First-principles data

We ran DFT (PBEsol) on GaSi3Sn4Bi4 [#8] and found that its mean distance from Ga to its 12 nearest neighbours is 3.223 Å and its mean distance from Si to its 12 nearest neighbours is 3.174 Å.
We ran DFT (PBEsol) on Ti2Cr2AlGa11 [#42] and found that its mean distance from Ga to its 12 nearest neighbours is 2.764 Å.